Computed values

compound, system, method, calculated smallest direct gap [eV]
alpha-Li₂O, -0.5% axial strain in the [001] direction, WC, 5.018